DFT results

InB4P4Sb (Imm2)
functional: PET-OMAD-S (machine-learned potential)
remark: without LO-TO splitting
top optical phonon: 719 cm-1

Al₂Fe₇ (P3̄m1), P = 3 GPa
functional: MEAM (force field)
remark: without LO-TO splitting
top optical phonon: 358 cm-1